{"formula": "BiSbTe3", "sg": "R3m", "case": "2D sheet, 1 ML", "xc": "PBE0@PBE", "remark": "doubtful", "electron affinity χ [eV]": 3.78}
{"formula": "Pt4S4TeSe3", "case": "gallium replacing platinum (next to 3 S and 3 Se) in a sheet, doped with 8.33% gallium", "xc": "HSE03", "remark": "doubtful: the cells may be in different spin or electronic states, so their differences needn't come from the stated change", "electron affinity χ [eV]": 6.51}
{"formula": "FeC2N2Te2", "sg": "C2/m", "case": "2D sheet, 2L", "xc": "HSE06", "remark": "doubtful", "electron affinity χ [eV]": 2.84}
{"formula": "ferroelectric orthorhombic hafnium(IV) oxide", "case": "(100) slab, film thickness 10.4 Å", "experiment": "HfO2 (phase not stated): electron affinity 2.7 eV", "xc": "PBEsol", "electron affinity χ [eV]": 3.17}
{"formula": "PbS (lead monosulfide)", "case": "(001) thin film, approximately 15 Å thick", "xc": "r2SCAN", "electron affinity χ [eV]": 3.32}
{"formula": "Zn4SSe2Te", "sg": "P3m1", "case": "(11-20) slab, film thickness 6.1 Å", "xc": "r2SCAN+rVV10", "electron affinity χ [eV]": 3.45}
{"formula": "ScGaAlN3", "sg": "P3m1", "case": "(11-20) slab, film thickness 8.1 Å", "xc": "PBEsol", "electron affinity χ [eV]": 2.75}
{"formula": "GeSb2SeTe3", "sg": "R3m", "case": "2D sheet, 1 ML", "xc": "rev-vdW-DF2", "remark": "doubtful", "electron affinity χ [eV]": 5.04}
{"formula": "BaCdSbF", "sg": "P4/nmm", "case": "(100) surface, 9.1 Å film", "xc": "PBEsol", "electron affinity χ [eV]": 2.37}
{"formula": "rutile-type silicon(IV) oxide", "case": "(100) slab, film thickness 8.5 Å", "experiment": "SiO2 (amorphous): electron affinity 0.9 eV (300 K, approximate)", "xc": "PBE", "electron affinity χ [eV]": 4.08}
{"formula": "Ge5Si", "sg": "I-4m2", "case": "(100) slab, 8.1 Å slab, dangling bonds saturated with H", "xc": "PBE0@PBE", "electron affinity χ [eV]": 2.85}
{"formula": "Hf2Zr2S4TeSe3", "case": "2D sheet", "xc": "PBEsol", "electron affinity χ [eV]": 5.31}
{"formula": "wurtzite AlP", "sg": "P63mc", "case": "(11-20) surface, 9.7 Å film", "xc": "LDA", "electron affinity χ [eV]": 4.18}
{"formula": "MgBeO2", "sg": "P3m1", "case": "(11-20) slab, film thickness 7.5 Å", "xc": "LDA", "electron affinity χ [eV]": 2.25}
{"formula": "WMoSe3Te", "case": "2D sheet", "xc": "optB86b-vdW", "remark": "doubtful", "electron affinity χ [eV]": 4.18}
{"formula": "TiCrBr3Cl3", "case": "2D sheet", "xc": "PBEsol", "remark": "doubtful", "electron affinity χ [eV]": 5.00}